DFT results

In1 Ta7 (space group Cmmm), Hg<sub>In</sub> defect, 16.7% Hg doping / r2SCAN+SOC / DOS within ~0.4 eV of E<sub>F</sub>: 0.831 states/eV per atom
Ir1 Sc6 Te2 (space group P31m) / HSE / DOS within ~0.4 eV of E<sub>F</sub>: 0.738 states/eV per atom